BaCa₂Al intermetallic (No. 123) / r2SCAN / density: 2.643 g/cm³ / mean distance to the nearest neighbour: 3.400 Å / lattice constant a: 3.830 Å / lattice constant c: 10.47 Å / mean distance from the Al site to its 8 nearest neighbours: 3.256 Å
molybdenum cobalt phosphide MoCoP (No. 189) / r2SCAN / density: 8.600 g/cm³ / mean distance to the nearest neighbour: 2.255 Å / lattice constant a: 5.758 Å / lattice constant c: 3.750 Å / mean distance from the Mo site to its 15 nearest neighbours: 2.746 Å